crystal & case & functional & remark & stable charge across the gap of Si0.5Ge0.5 [e] \\
\hline
Si DB (back-bond neighbors: 1 Ge, 1 O, 1 Si) near the SiO$_2$/strained Si$_{0.5}$Ge$_{0.5}$(001) interface (in-plane lattice constant of Si) & 0.7 Å into the Si0.5Ge0.5 from interface 2 & r2SCAN meta-GGA & one site in one model; shallow levels aren't counted & 0.00 \\